First-principles data

crystal; symmetry; system; theory; total spin moment m_s of the cell [Bohr magnetons]; highest spin magnetic moment among all atomic sites [Bohr magnetons]
Na2H4AlO4Cl; P4/nmm; neutral Al vacancy, 48-atom cell; TM; 1; 0.392